compound & functional & initial-state Ta-F bond length for the ligand that is lost [Å] & overall Wiberg-Mayer bond order between the leaving ligand and the rest of the complex & relaxed bond force constant k_relaxed for the bond that dissociates [N/m] & Bader charge of the leaving ligand in the reactant [e] & non-ZPE-corrected dissociation energy to fragments in their unrelaxed geometries [kJ/mol] \\
\hline
the gas-phase reaction TaF4(OtBu) → TaF3(OtBu) + F & PBE0-D3(BJ) & 1.890 & 0.75 & 390 & -0.69 & 673 \\